{"compound": "monoclinic hafnium oxide", "space_group": "P21/c", "system": "vacancy-lanthanum pair (VO–LaHf), charge 0, spin 1/2, on the O site with 3 Hf at a mean 2.08 Å, about C1 symmetry", "method": "r2SCAN on HSE06 geometries", "total hafnium spin population [electrons]": 0.49, "total lanthanum spin population [electrons]": 0.20, "total oxygen spin population [electrons]": 0.31}